DFT results

Crystal, Symmetry, Functional, Result
ScLaSe3, P21/m, MGGAC, mean electron effective mass 0.84 electron masses
K2Li2TiSe4, C222, HSE, volume 27.5 Å³ per atom